Within DFT-PBEsol, Mn$_5$SeTe$_4$ in I$\bar{4}$m2 (spins ferromagnetic) is found to have a formation energy of 0.10 eV per atom.